Simulation summary

GGA-PBEsol predicts that a substitutional Mo impurity at the Mn site (14-fold site) in ThMn12 (space group I4/mmm, no. 139) (1 out of 24) (remark: doubtful: the cells may be in different spin or electronic states, so their differences needn't come from the stated change) has a mean dopant–nearest-neighbour distance of 2.328 Å and a change in average atomic volume of 1.813 %.